Calculated properties

## NaAlTe2 (space group #12)
AFQMC on cohesion (with the RPA's size correction) results
atomisation energy per atom calculated with AFQMC: 3.15 eV per atom
proportion of the cohesion energy arising from correlation effects: 37 %

## Ba3Sr4Hf6V2As2O17 (space group #139), double counting: following, bands: pbesol, kelvin: 600
PBEsol+DMFT at 600 K results
relative DMFT spectral weight of the magnetic ions at the poorer gap edge (taken as 0 for no gap or a gap set by a wide band): 0.00 %

## La2WO5(O2) (space group #2)
r2SCAN+rVV10 results
magnetic moment per atom: 0.00 μB/atom

## La2MgSiO6 (space group #148)
DFT (r2SCAN) results
ΔHf: -3.45 eV per atom

## InMo3N5 (space group #38)
DFT (r2SCAN) results
ρ_calc: 7.18 g/cm^3
energy relative to competing phases: 146 meV atom⁻¹
cohesion energy: 5.12 eV per atom
density of states at the Fermi level: 0.29 per eV per atom

## TiMoAl2 (space group #47)
DFT (r2SCAN) results
ΔHf: -0.36 eV per atom

## Li3(B2H7)(BH4)2 (space group #1)
DFT (r2SCAN) results
shear modulus: 7 GPa
elastic modulus: 18 GPa

## Au3SbSe4 (space group P-1)
r2SCAN+rVV10 results
ΔHf: -0.10 eV per atom